Calculated properties

r2SCAN+rVV10 gives wurtzite AlN with Zr on 6.25% of the cation sites and compensating vacancies on 2.08% of the cation sites ((0001) film at -3% biaxial strain, one quasi-random Al44Zr3N48 cell, uniform polarization reversal through the layered hexagonal structure) (remark: this method missed its lab check; real films switch at far lower fields) a theoretical intrinsic coercivity from the steepest slope of the polarization-reversal path, forward of 44.0 MV/cm and an intrinsic switching field from the maximum slope of the energy path, backward of 43.9 MV/cm. r2SCAN+rVV10 gives zinc- and tin-codoped wurtzite GaN, with 4.17% and 4.17% of cation sites occupied, respectively (0 GPa, one Ga$_{44}$Zn$_2$Sn$_2$N$_{48}$ quasirandom supercell, spatially uniform +P to −P switching through P6_3/mmc) (remark: this method missed its lab check; real films switch at far lower fields) a theoretical intrinsic coercivity from the steepest slope of the polarization-reversal path, forward of 38.3 MV/cm and an intrinsic switching field from the maximum slope of the energy path, backward of 38.2 MV/cm. r²SCAN predicts that oxygen-deficient ferroelectric o-phase ZrO$_2$ (Pca2_1), uncompensated, O-site vacancy fraction 3.12% ((001) film, 0% biaxial strain, Zr$_{32}$O$_{62}$ supercell, uniform switching with polar and spacer layers exchanging roles) (remark: the same calculation in r2SCAN+rVV10 missed its lab check; real films switch at far lower fields) has a theoretical intrinsic coercivity from the steepest slope of the polarization-reversal path, forward of 10.7 MV/cm and an intrinsic switching field from the maximum slope of the energy path, backward of 7.2 MV/cm. r²SCAN gives zinc- and hafnium-codoped wurtzite AlN, with 8.33% and 8.33% of cation sites occupied, respectively (-1% biaxially strained (0001) film, disorder represented by a single Al$_{40}$Zn$_4$Hf$_4$N$_{48}$ SQS, concerted polarization flip through the flat-layered hexagonal structure) (remark: the same calculation in r2SCAN+rVV10 missed its lab check; real films switch at far lower fields) a theoretical intrinsic coercivity from the steepest slope of the polarization-reversal path, forward of 35.6 MV/cm and an intrinsic switching field from the maximum slope of the energy path, backward of 35.6 MV/cm. r²SCAN gives zinc- and titanium-codoped wurtzite AlN, with 8.33% and 8.33% of cation sites occupied, respectively (-3% biaxially strained (0001) film, disorder represented by a single Al$_{40}$Zn$_4$Ti$_4$N$_{48}$ SQS, concerted polarization flip through the flat-layered hexagonal structure) (remark: the same calculation in r2SCAN+rVV10 missed its lab check; real films switch at far lower fields) a theoretical intrinsic coercivity from the steepest slope of the polarization-reversal path, forward of 46.9 MV/cm and an intrinsic switching field from the maximum slope of the energy path, backward of 46.5 MV/cm. GGA-PBEsol gives polar o-Hf$_{0.5}$Zr$_{0.5}$O$_2$ with 6.25% of the cations replaced by Tb and 1.56% of the O sites left vacant as compensation (cell relaxed to zero stress, single Hf$_{15}$Zr$_{15}$Tb$_2$O$_{63}$ SQS, all units switched together via the tetragonal structure) (remark: the same calculation in r2SCAN+rVV10 missed its lab check; real films switch at far lower fields) a theoretical intrinsic coercivity from the steepest slope of the polarization-reversal path, forward of 10.4 MV/cm and an intrinsic switching field from the maximum slope of the energy path, backward of 7.9 MV/cm. r2SCAN+rVV10 gives Al-doped ferroelectric orthorhombic ZrO$_2$ (Pca2_1, 12.5% of cation sites) with charge-compensating vacancies on 3.12% of the O sites and the dopants successively filling adjacent cation planes perpendicular to the a axis (uniform switching with interconversion of polar and spacer layers, Zr$_{28}$Al$_4$O$_{62}$ supercell, no external stress) (remark: this method missed its lab check; the polar phase is strongly distorted; real films switch at far lower fields) a theoretical intrinsic coercivity from the steepest slope of the polarization-reversal path, forward of 9.2 MV/cm and an intrinsic switching field from the maximum slope of the energy path, backward of 2.3 MV/cm. r2SCAN+rVV10 gives polar orthorhombic (Pca21) HfO2 with Y on 3.12% of the cation sites and H on 1.56% of the anion sites (stress-free, one quasi-random Hf31YO63H cell, uniform polarization reversal through the tetragonal structure) (remark: this method missed its lab check; real films switch at far lower fields) a theoretical intrinsic coercivity from the steepest slope of the polarization-reversal path, forward of 17.8 MV/cm and an intrinsic switching field from the maximum slope of the energy path, backward of 17.4 MV/cm. LDA predicts that nitrogen-doped polar orthorhombic Hf$_{0.5}$Zr$_{0.5}$O$_2$ (space group Pca2_1), N on 3.12% of anion sites, compensating V_O on 1.56% of O sites ((111) film with ε$_{xx}$ = ε$_{yy}$ = +2% in the film plane, one Hf$_{16}$Zr$_{16}$O$_{61}$N$_2$ SQS supercell, homogeneous reversal, former spacer layers carrying the polarization afterwards and former polar layers acting as spacers) (remark: the same calculation in r2SCAN+rVV10 missed its lab check; real films switch at far lower fields) has a theoretical intrinsic coercivity from the steepest slope of the polarization-reversal path, forward of 9.3 MV/cm and an intrinsic switching field from the maximum slope of the energy path, backward of 5.2 MV/cm. r2SCAN+rVV10 predicts that calcium- and tin-codoped wurtzite AlN, with 25% and 25% of cation sites occupied, respectively (0 GPa, one Al$_{24}$Ca$_{12}$Sn$_{12}$N$_{48}$ quasirandom supercell, spatially uniform +P to −P switching through P6_3/mmc) (remark: this method missed its lab check; real films switch at far lower fields) has a theoretical intrinsic coercivity from the steepest slope of the polarization-reversal path, forward of 24.1 MV/cm and an intrinsic switching field from the maximum slope of the energy path, backward of 21.1 MV/cm. GGA-PBEsol predicts that polar orthorhombic (Pca21) Hf0.5Zr0.5O2 with Ce on 12.5% of the cation sites ((111) film at +2% biaxial strain, one quasi-random Hf14Zr14Ce4O64 cell, uniform polarization reversal through the tetragonal structure) (remark: the same calculation in r2SCAN+rVV10 missed its lab check; real films switch at far lower fields) has a theoretical intrinsic coercivity from the steepest slope of the polarization-reversal path, forward of 7.5 MV/cm and an intrinsic switching field from the maximum slope of the energy path, backward of 6.9 MV/cm. GGA-PBEsol predicts that calcium- and tin-codoped wurtzite GaN, with 4.17% and 4.17% of cation sites occupied, respectively (0 GPa, one Ga$_{44}$Ca$_2$Sn$_2$N$_{48}$ quasirandom supercell, spatially uniform +P to −P switching through P6_3/mmc) (remark: the same calculation in r2SCAN+rVV10 missed its lab check; real films switch at far lower fields) has a theoretical intrinsic coercivity from the steepest slope of the polarization-reversal path, forward of 36.8 MV/cm and an intrinsic switching field from the maximum slope of the energy path, backward of 36.8 MV/cm. r²SCAN predicts that polar orthorhombic (Pca21) HfO$_2$ with N on 1.56% of the anion sites and F on 1.56% of the anion sites (Hf$_{32}$O$_{62}$NF simulation cell under stress-free conditions, homogeneous 180° switching through the Pbcm structure with oxygen crossing the metal-atom planes) (remark: the same calculation in r2SCAN+rVV10 missed its lab check; real films switch at far lower fields) has a theoretical intrinsic coercivity from the steepest slope of the polarization-reversal path, forward of 20.1 MV/cm and an intrinsic switching field from the maximum slope of the energy path, backward of 20.1 MV/cm. LDA predicts that polar orthorhombic (Pca21) ZrO2 with Se on 1.56% of the anion sites (stress-free, Zr32O63Se cell, uniform polarization reversal with the polar and spacer layers swapping roles) (remark: the same calculation in r2SCAN+rVV10 missed its lab check; real films switch at far lower fields) has a theoretical intrinsic coercivity from the steepest slope of the polarization-reversal path, forward of 11.5 MV/cm and an intrinsic switching field from the maximum slope of the energy path, backward of 8.2 MV/cm. r²SCAN gives polar o-HfO$_2$ with 6.25% of the cations replaced by In and 1.56% of the O sites left vacant as compensation ((001) film with ε$_{xx}$ = ε$_{yy}$ = -2% in the film plane, one Hf$_{30}$In$_2$O$_{63}$ SQS supercell, homogeneous reversal, former spacer layers carrying the polarization afterwards and former polar layers acting as spacers) (remark: the same calculation in r2SCAN+rVV10 missed its lab check; real films switch at far lower fields) a theoretical intrinsic coercivity from the steepest slope of the polarization-reversal path, forward of 16.2 MV/cm and an intrinsic switching field from the maximum slope of the energy path, backward of 15.0 MV/cm. LDA gives polar o-HfO$_2$ with 12.5% of the cations replaced by Eu and 3.12% of the O sites left vacant as compensation (all stresses relaxed to zero, one SQS model Hf$_{28}$Eu$_4$O$_{62}$, homogeneous (not domain-wall) switching with polar and spacer layers swapped) (remark: the same calculation in r2SCAN+rVV10 missed its lab check; real films switch at far lower fields) a theoretical intrinsic coercivity from the steepest slope of the polarization-reversal path, forward of 8.6 MV/cm and an intrinsic switching field from the maximum slope of the energy path, backward of 1.9 MV/cm. r²SCAN predicts that Hf$_{0.5}$Zr$_{0.5}$O$_2$ (polar orthorhombic, No. 29) doped with Ge and Ce on 6.25% and 6.25% of the cation sites respectively (zero stress, one Hf$_{14}$Zr$_{14}$Ge$_2$Ce$_2$O$_{64}$ SQS supercell, coherent switching, oxygen moving across the cation planes, Pbcm pathway) (remark: the same calculation in r2SCAN+rVV10 missed its lab check; real films switch at far lower fields) has a theoretical intrinsic coercivity from the steepest slope of the polarization-reversal path, forward of 19.3 MV/cm and an intrinsic switching field from the maximum slope of the energy path, backward of 17.9 MV/cm. r2SCAN+rVV10 gives polar o-Hf$_{0.5}$Zr$_{0.5}$O$_2$ with 6.25% of the cations replaced by Mg and 3.12% of the O sites left vacant as compensation (biaxially strained (-2%) (111) film, single Hf$_{15}$Zr$_{15}$Mg$_2$O$_{62}$ SQS, coherent polarization reversal through the tetragonal structure) (remark: this method missed its lab check; the tetragonal structure is distorted; real films switch at far lower fields) a theoretical intrinsic coercivity from the steepest slope of the polarization-reversal path, forward of 8.6 MV/cm and an intrinsic switching field from the maximum slope of the energy path, backward of 6.5 MV/cm. GGA-PBEsol gives polar orthorhombic (Pca21) ZrO2 with Sc on 6.25% of the cation sites and H on 3.12% of the anion sites (stress-free, one quasi-random Zr30Sc2O62H2 cell, uniform polarization reversal with oxygen crossing the cation planes, through Pbcm) (remark: the same calculation in r2SCAN+rVV10 missed its lab check; real films switch at far lower fields) a theoretical intrinsic coercivity from the steepest slope of the polarization-reversal path, forward of 13.8 MV/cm and an intrinsic switching field from the maximum slope of the energy path, backward of 13.9 MV/cm. r2SCAN+rVV10 predicts that polar orthorhombic (Pca21) Hf0.5Zr0.5O2 with Zn on 3.12% of the cation sites and compensating vacancies on 1.56% of the O sites ((001) film at 0% biaxial strain, one quasi-random Zr16Hf15ZnO63 cell, uniform polarization reversal through the tetragonal structure) (remark: this method missed its lab check; real films switch at far lower fields) has a theoretical intrinsic coercivity from the steepest slope of the polarization-reversal path, forward of 10.9 MV/cm and an intrinsic switching field from the maximum slope of the energy path, backward of 10.3 MV/cm. LDA predicts that polar o-Hf$_{0.5}$Zr$_{0.5}$O$_2$ with 3.12% of the cations replaced by Be and 1.56% of the O sites left vacant as compensation (biaxially strained (-2%) (111) film, single Zr$_{16}$Hf$_{15}$BeO$_{63}$ SQS, coherent polarization reversal through the tetragonal structure) (remark: the same calculation in r2SCAN+rVV10 missed its lab check; the tetragonal structure is distorted; real films switch at far lower fields) has a theoretical intrinsic coercivity from the steepest slope of the polarization-reversal path, forward of 14.3 MV/cm and an intrinsic switching field from the maximum slope of the energy path, backward of 8.7 MV/cm. r²SCAN predicts that polar orthorhombic (Pca21) Hf0.5Zr0.5O2 with Ba on 3.12% of the cation sites and compensating vacancies on 1.56% of the O sites ((001) film at +2% biaxial strain, one quasi-random Zr16Hf15BaO63 cell, uniform polarization reversal with oxygen crossing the cation planes, through Pbcm) (remark: the same calculation in r2SCAN+rVV10 missed its lab check; real films switch at far lower fields) has a theoretical intrinsic coercivity from the steepest slope of the polarization-reversal path, forward of 16.7 MV/cm and an intrinsic switching field from the maximum slope of the energy path, backward of 16.6 MV/cm. GGA-PBEsol gives magnesium- and zirconium-codoped wurtzite Al$_{0.75}$Sc$_{0.25}$N, with 4.17% and 4.17% of cation sites occupied, respectively (0 GPa, one Al$_{32}$Sc$_{12}$Zr$_2$Mg$_2$N$_{48}$ quasirandom supercell, spatially uniform +P to −P switching through P6_3/mmc) (remark: the same calculation in r2SCAN+rVV10 missed its lab check; real films switch at far lower fields) a theoretical intrinsic coercivity from the steepest slope of the polarization-reversal path, forward of 9.6 MV/cm and an intrinsic switching field from the maximum slope of the energy path, backward of 8.7 MV/cm. GGA-PBEsol predicts that Hf$_{0.5}$Zr$_{0.5}$O$_2$ in the polar orthorhombic Pca2_1 structure with Mg replacing 3.12% of the cations and O vacancies on 1.56% (compensating) and 1.56% (uncompensated) of the O sites (all stresses relaxed to zero, one SQS model Zr$_{16}$Hf$_{15}$MgO$_{62}$, homogeneous (not domain-wall) switching with polar and spacer layers swapped) (remark: the same calculation in r2SCAN+rVV10 missed its lab check; real films switch at far lower fields) has a theoretical intrinsic coercivity from the steepest slope of the polarization-reversal path, forward of 10.2 MV/cm and an intrinsic switching field from the maximum slope of the energy path, backward of 8.7 MV/cm.